DFT results

* protolysis reaction IrCl3(g) + CH3CH(CH3)OH(g) → Ir(CH3CH(CH3)O)Cl2(g) + HCl(g): ωB97X-D3(BJ) R_Ir–Cl (reacting bond in reactant 1) 2.18 Å, Mayer bond order of the first reactant's reacting iridium–chlorine bond 1.14, Ir partial charge in the first reactant (Hirshfeld scheme) 0.28 e, length of the reacting H–O bond in the second reactant 0.96 Å, second-reactant Mayer bond order for the H–O bond that undergoes reaction 0.98
* gas-phase protonolysis TS for IrCl3 + (CH3)3CNH2 → Ir((CH3)3CNH)Cl2 + HCl, singlet pathway: ωB97X-D3(BJ) bond-breaking Ir···Cl distance 2.43 Å, Ir-Cl Mayer bond order (breaking bond) 0.43, bond-breaking H···N distance 1.99 Å, H-N Mayer bond order (breaking bond) 0.08, distance between the Ir and N atoms of the bond being made 1.95 Å, Mayer bond order (MBO) of the Ir–N bond being formed 1.00